First-principles data

At the r2SCAN+rVV10 level, orthorhombic Co3 Mo4 Ru1 W2 (space group Amm2) shows an average DOS within approximately ±0.4 eV of the Fermi level of 0.762 states/eV per atom, a DOS spin polarization near E_F of -38.76 % and a largest local spin magnetic moment μ_spin of 1.635 Bohr magnetons.
According to LDA (VWN), orthorhombic Ir1 Si2 (space group Pnnm) has an average DOS within approximately ±0.4 eV of the Fermi level of 0.344 states/eV per atom.
At the HSE06+D3(BJ) level, monoclinic Pt2 S3 Se2 Ta1 Te1 (space group Cm) shows an average DOS within approximately ±0.4 eV of the Fermi level of 0.193 states/eV per atom and an E_mix (ref. TaPt₂Se₅Te and TaPt₂S₅Te, both Cm) of -32.59 meV per atom.
At the HSE12s level, tetragonal Pt1 Ta4 (space group I4/m) shows an average DOS within approximately ±0.4 eV of the Fermi level of 0.608 states/eV per atom.
According to rMS-RPBEl, tetragonal Al1 Ga4 Ni6 Si1 (space group I4/mmm) has an average DOS within approximately ±0.4 eV of the Fermi level of 0.389 states/eV per atom.
According to MS0, orthorhombic Hg1 Pb2 S4 Sn1 (space group Pmm2) has an average DOS within approximately ±0.4 eV of the Fermi level of 0.140 states/eV per atom.
According to hybrid DFT (HSE06), cubic Ag1 Co4 Nb1 (space group F-43m) has an average DOS within approximately ±0.4 eV of the Fermi level of 0.629 states/eV per atom, a DOS spin polarization near E_F of -37.25 % and a largest local spin magnetic moment μ_spin of 1.979 Bohr magnetons.
According to PBEsol+SOC, hexagonal Pb1 Sc2 (space group P6₃/mmc) has an average DOS within approximately ±0.4 eV of the Fermi level of 1.328 states/eV per atom.
According to DFT (r2SCAN), orthorhombic Co6 Hf1 Sn3 Zr2 (space group Immm) has an average DOS within approximately ±0.4 eV of the Fermi level of 0.265 states/eV per atom, a DOS spin polarization near E_F of 48.14 % and a largest local spin magnetic moment μ_spin of 1.233 Bohr magnetons.
At the DFT (PBEsol) level, monoclinic Pt2 S1 Se1 Te2 (space group Cm) shows an average DOS within approximately ±0.4 eV of the Fermi level of 0.324 states/eV per atom.
At the LDA (VWN) level, tetragonal In1 Sc1 Sr1 (space group P4/nmm) shows an average DOS within approximately ±0.4 eV of the Fermi level of 0.834 states/eV per atom.
At the MS-PBEl level, monoclinic Al6 Hf4 Nb1 W1 (space group C2/m) shows an average DOS within approximately ±0.4 eV of the Fermi level of 0.593 states/eV per atom.
At the hybrid DFT (HSE06) level, cubic Mo2 Ru1 (space group Fd-3m) shows an average DOS within approximately ±0.4 eV of the Fermi level of 0.546 states/eV per atom and a maximum phonon frequency at Γ (simulation cell) of 378.4 cm⁻¹.
According to HISS, Ti5TaAl2C4 (space group P-3m1) has an average DOS within approximately ±0.4 eV of the Fermi level of 0.252 states/eV per atom.
At the AM05 level, rhombohedral Cr2 Mo1 Ru1 (space group R-3m) (on the lattice of Cr2MoFe) shows an average DOS within approximately ±0.4 eV of the Fermi level of 1.472 states/eV per atom.
According to hybrid DFT (HSE06), MgAlB4 (space group P6/mmm) (2 + 2 superlattice) has an average DOS within approximately ±0.4 eV of the Fermi level of 0.097 states/eV per atom.